Simulation summary

Formula, Symmetry, System, Theory, Remark, Result
RaAcAu3Pb, P3m1, -, r2SCAN meta-GGA, -, theoretical density 11.43 g/cm^3; energy relative to competing phases 12 meV/atom; cohesion energy 3.80 eV per atom; density of states at the Fermi level 0.45 per eV per atom
3R beta-CuSCN, R3m, "temperature: 300, bands: hse06, carriers: holes, doping: 19", strained cells' stresses (r2SCAN), -, AMSET input longitudinal modulus 75 GPa
PtK2P2, Cmcm, -, r2SCAN+rVV10, -, theoretical density 4.33 g/cm^3; energy relative to competing phases 29 meV/atom; cohesion energy 3.64 eV per atom
baddeleyite-type NbON, -, -, "r2SCAN, of the electrons alone", -, refractive index 3.066; n_max − n_min 0.316
AlZnIr2, Fm-3m, -, r2SCAN meta-GGA, -, net magnetization 0.00 μ_B/atom
Ge2Se3Cl2, Imm2, -, DD-RSH-CAM with spin-orbit coupling, -, calculated Eg^dir − Eg (DD-RSH-CAM) 0.00 eV
Zn2BaGeSi, I4mm, -, r2SCAN meta-GGA, -, formation energy per atom -0.40 eV per atom
AlRu2Si2, P-3m1, -, r2SCAN meta-GGA, -, calculated energy gap 0.00 eV
CoLiF4, Cmmm, -, DFT (PBEsol), -, formation energy per atom -2.16 eV per atom
AcNaS2, P3m1, -, r2SCAN meta-GGA, without LO-TO splitting, highest Γ-point phonon frequency 262 cm^-1
BC2N, Pmm2, -, "r2SCAN+D4, averaged at 300 K", -, average hole effective mass 0.36 m_0
PtSiS, Pmn21, -, HSE06 hybrid DFT, -, calculated energy gap 1.08 eV
SnInTeI, Pm, -, r2SCAN+rVV10, -, net magnetization 0.00 μ_B/atom
PbNaF3, P63, -, r2SCAN meta-GGA, without LO-TO splitting, highest Γ-point phonon frequency 380 cm^-1
Au2Ba, P6/mmm, -, "r2SCAN+rVV10, from the Fermi surface", -, direction-averaged plasma frequency 4.19 eV
Co2NaAs2, I4/mmm, -, r2SCAN meta-GGA, -, formation energy per atom -0.30 eV per atom
Sn2Cs2S5, P-43m, -, "r2SCAN+rVV10 with independent particles and HSE06's gap, at 589 nm", -, birefringence at 589 nm (if below the direct band gap) 0.000; refractive index n at 589 nm (below the direct band gap) 2.04
Pb4CdCs2, Imm2, -, r2SCAN+rVV10, -, mean atomic volume 47.9 Å³ per atom
CaCs2SiO4, P21/m, -, r2SCAN meta-GGA, -, theoretical density 4.42 g/cm^3; cohesion energy 5.15 eV per atom
Ga3LiO2F6, P-3m1, -, "r2SCAN, of the electrons alone, at long wavelengths", -, refractive index 1.567; n_max − n_min 0.127
SnLiN, P63mc, -, r2SCAN+rVV10, -, min. optical phonon freq. (Γ point) 26 cm^-1; maximum phonon frequency ω_max at Γ (with NAC) 556 cm^-1; average polar-mode frequency ⟨ω⟩ 320 cm^-1
AlSiS4, I-4, -, time-dependent LDA, -, energy of the dominant peak in the electron energy-loss spectrum from time-dependent DFT 19.3 eV
Tl4SnSe3, I4cm, -, HSE06 with spin-orbit coupling, -, HSE06 overall share of conduction-band-edge spins along a single axis 50 %; valley splitting at the valence band maximum (HSE06) 0.000 meV; HSE06+SOC band gap indirectness (E_dir − Eg) 0.00 eV
LiB2CN, Pbcm, -, r2SCAN+rVV10, -, net magnetization 0.00 μ_B/atom